Nb6C5N (space group P-31m), -1% biaxial strain in the (0001) plane by r²SCAN => near-Fermi-level density of states (DOS, window half-width ≈ 0.4 eV) 0.412 states/eV per atom, strain energy E_s 4.924 meV atom⁻¹, average in-plane normal stress (+ tensile, − compressive) -6.519 GPa